## Ni (Fm-3m), free-standing 0.61 nm diameter [110] nanowire, 7 atoms per repeat
r²SCAN on rescaled PBEsol geometries results
remark: not checked against measurements
E − E_bulk per atom at 0 K: 1.112 eV/atom
energy relative to bulk, normalised to the nominal surface area (T = 0 K): 2.61 J/m²

## B2Hf (#191), substitutional Ni on the B site (Ni_B), chemical potentials bounded by the elemental phases or spontaneous vacancy formation, competing compounds not considered
PBEsol on r²SCAN geometries results
remark: not checked against measurements; may not be converged with the cell's size
solution energy of Ni under Hf-rich conditions, relative to bulk Ni: 0.31 eV
solution energy of Ni under B-rich conditions, relative to bulk Ni: 1.92 eV

## a-InGaZnO4 (low density, 4.75 g/cc), O atom (bonded to 2 In and 1 Ga; 2.32 Å from the defect) at interstitial H (charge +1; as a hydroxyl; nearest metals Ga at 2.4 Å, Zn at 2.6 Å, In at 2.7 Å, Ga at 3.2 Å and Zn at 3.3 Å)
LAK on r²SCAN geometries results
remark: such values missed their lab check; a learned potential made the glass; includes a lasting rearrangement of the glass
¹⁷O QCC (C_Q): 3.64 MHz

## gaseous TiCl2Br, name: bromodichlorotitanium
binary-encounter-Bethe (BEB) theory on G0W0 levels//ωB97X-D3(BJ) results
remark: not checked against measurements
total electron impact ionisation cross-section at 10 eV: 0.0117 Å²
total electron impact ionisation cross-section at 12 eV: 0.231 Å²
total electron impact ionisation cross-section at 15 eV: 2.38 Å²
total electron impact ionisation cross-section at 20 eV: 6.05 Å²
total electron impact ionisation cross-section at 30 eV: 10.5 Å²
total electron impact ionisation cross-section at 50 eV: 13.8 Å²

## Hf (#194), Fe diffusion by exchange with a vacancy, substitutional on the Hf site, paired with V_Hf
PBEsol on r²SCAN geometries results
remark: not checked against measurements
activation energy for migration within the (001) plane: 0.69 eV
upper bound on the migration barrier for three-dimensional diffusion: 0.69 eV
highest transition-state energy among the impurity hops, referenced to the ground-state impurity–vacancy complex: 0.71 eV
solute–vacancy binding energy (positive = attractive): 0.04 eV

## amorphous In-Ga-O with In:Ga = 2:1, O atom (bonded to 3 In and 1 Ga at 2.06 to 2.26 Å), quenched sample no. 5, free of defects
r²SCAN results
remark: such values missed their lab check; a learned potential made the glass
¹⁷O QCC (C_Q): -1.67 MHz
electric-field-gradient (EFG) asymmetry η: 0.21

## polar o-HfO2 with 6.25% of the cations replaced by Er and 1.56% of the O sites left vacant as compensation, Hf30Er2O63 SQS supercell, one configuration, matched to the polar phase's (001) plane at +2% biaxial strain, own lowest-energy orientation
r²SCAN results
remark: not checked against measurements
shortest pseudocubic lattice parameter: 4.993 Å
second-longest pseudocubic lattice parameter: 5.145 Å
longest edge of the pseudocubic cell: 5.365 Å

## gas-phase reaction InHF2 + H2 → InH2F + HF
ωB97X-D3(BJ) results
ΔS‡(298 K, 1 bar) relative to separated reactants on the singlet surface: -109.0 J/(mol K)
ΔZPE‡ (singlet, relative to separated reactants): 9.2 kJ/mol

## gaseous SbCl2(OEt), name: dichloro(ethoxo)antimony
G0W0@ωB97X-D3(BJ)//ωB97X-D3(BJ) results
remark: not checked against measurements
E_B of occupied level 8 (numbered from the HOMO, degenerate levels grouped): 13.4 eV
E_B of occupied level 9 (numbered from the HOMO, degenerate levels grouped): 13.9 eV
E_B of occupied level 10 (numbered from the HOMO, degenerate levels grouped): 13.9 eV
E_B of occupied level 11 (numbered from the HOMO, degenerate levels grouped): 14.6 eV
E_B of occupied level 12 (numbered from the HOMO, degenerate levels grouped): 15.8 eV
E_B of occupied level 13 (numbered from the HOMO, degenerate levels grouped): 16.4 eV

## reactant-side complex (gas-phase protolysis, ZrCl2F2 + HF → ZrClF3 + HCl), singlet state
PBE0-D3(BJ)//ωB97X-D3(BJ) results
remark: not checked against measurements
enthalpy change from the free reactants at 298 K: -29.3 kJ/mol

## OH⁻-mediated Si–Si scission of Si(OH)3-Si(SiH3)2GeH3 (a cluster representing SiGe) in aqueous medium, 3 additional explicit water molecules, 1 M etchant, associative mechanism
B3LYP-D4/C-PCM results
remark: this method missed its lab check
rise in G at 25 °C evaluated between the same two points as the ωB97M-V barrier: 68.4 kJ/mol

## amorphous In-Zn-O with In:Zn = 1:5, O atom (bonded to 4 Zn; 3.88 Å from the defect) at interstitial H (charge -1; as a hydroxyl; nearest metals Zn at 2.4 Å, Zn at 2.4 Å, In at 2.6 Å, Zn at 2.7 Å and In at 2.9 Å)
r²SCAN results
remark: such values missed their lab check; a learned potential made the glass; it may ionize in a larger cell; metals trap two of the electrons, and in HSE06 such forms are almost never as stable as charge +1
¹⁷O QCC (C_Q): 2.03 MHz
electric-field-gradient (EFG) asymmetry η: 0.48

## AlF3, recoiling F atom, α-AlF3 structure, bonded to 2 Al, 176-atom cell at 0 K, kicked along [-0.74 -0.26 1 0.58], 97° from pointing at a bonded neighbour, on a line that passes 0.1 Å from the F atom 2.9 Å ahead
r²SCAN molecular dynamics results
remark: not checked against measurements
stored defect energy after relaxation (24.8 eV PKA): 5.54 eV

## CH3 adsorbed on Al-terminated γ-TiAl(110) precovered with 4.4 Al(CH3) per nm², simulation cell of 1.37 nm² in the surface plane
RPBE//rev-vdW-DF2 results
remark: the same calculation in rev-vdW-DF2 missed its lab check on clean surfaces
energy of adsorption (negative = exothermic): -1.47 eV
change in adsorbate binding energy from the clean surface (positive = weakened, negative = strengthened): 0.10 eV

## 2H-MoSe2 (P63/mmc), interstitial Li, with the pure elements as reservoirs
r²SCAN+rVV10 with HSE06 band edges results
remark: a lower state may be missing; not checked against measurements
energy of defect formation with the Fermi level at the gap centre: -0.90 eV
most stable charge state with the Fermi level at midgap: 1 e

## slab of Ge(111) whose top-layer atoms are each capped with one H, etch step (*Ge)2GeH2 → the surface without it + GeH2(g) (GeH2 leaving; once the site has reacted with 1 H2), periodic slab with a lateral area of 1.25 nm²
HSE06-D3(BJ)//r²SCAN+rVV10 results
remark: its k-points omit Γ, so the gap may be too wide
calculated initial thin-slab band gap including surface states: 1.88 eV
highest occupied orbital energy of the initial slab on the absolute vacuum scale: -4.91 eV
pre-reaction lowest unoccupied energy level of the slab with respect to vacuum: -3.03 eV